First-principles data

Within DFT (PBEsol), scheelite-type AgO4I (remark: doubtful) is found to have a formation enthalpy of -0.15 eV/atom.
A neutral Pt vacancy in a sheet of PtS2 (36-atom cell) was studied in revPBE, where its total magnetization of the cell equals 4 μ_B and its highest spin moment of any atom equals 0.550 μ_B.